Computed values

Q: What does DFT-r2SCAN give for Ca3PBr3 (#221)?
A: The bulk modulus B0 is 40 GPa.

Q: What does DFT-HSE06 give for TiMoCN (P-3m1)?
A: The electronic density of states near the Fermi level (within about 0.4 eV) is 0.371 states/eV per atom.